{"formula": "LiBr", "sg": "F-43m", "case": "Se substituting for Br, 1 in 27", "xc": "r2SCAN+rVV10", "net magnetic moment of the simulation cell (spin only) [Bohr magnetons]": 1, "maximum spin magnetic moment on a single atom [Bohr magnetons]": 0.560}
{"formula": "KNaOsCl₆", "sg": "P312", "case": "Pb substituting for Na (PbNa), 1 in every 6 substituted", "xc": "DFT (r2SCAN)", "net magnetic moment of the simulation cell (spin only) [Bohr magnetons]": 11, "maximum spin magnetic moment on a single atom [Bohr magnetons]": 1.335}
{"formula": "CuHgSeBr", "sg": "Pmma", "case": "Sb substituting for Hg (SbHg) (site 2 of 2), 1 in every 8 substituted", "xc": "DFT (r2SCAN)", "net magnetic moment of the simulation cell (spin only) [Bohr magnetons]": 0.965, "maximum spin magnetic moment on a single atom [Bohr magnetons]": 0.194}
{"formula": "K₂Li₂PbO₄", "sg": "C2/m", "case": "neutral K vacancy (VK), periodic cell with 27 atoms", "xc": "DFT (r2SCAN)", "net magnetic moment of the simulation cell (spin only) [Bohr magnetons]": 1, "maximum spin magnetic moment on a single atom [Bohr magnetons]": 0.532}